Computed values

Fr₃As [P6₃/mmc, No. 194], (0001)-oriented surface, thickness t = 22.7 Å by PET-MAD-S 1.6 (machine-learned potential) → E_surf 0.17 J/m2
MgCdS2 [R3m], (11-20) surface, 4.1 Å film by SevenNet-0 (machine-learned potential) → E_surf 0.38 J/m2
BaCaZnIn [F-43m, No. 216], (110)-oriented surface, thickness t = 11.1 Å by PBEsol → E_surf 0.55 J/m2
CoCu₃Sn₆ [P2₁/c, No. 14], (001)-oriented surface, thickness t = 9.1 Å by r2SCAN+rVV10 (remark: doubtful: it includes the strain energy of another functional's geometry) → E_surf 1.00 J/m2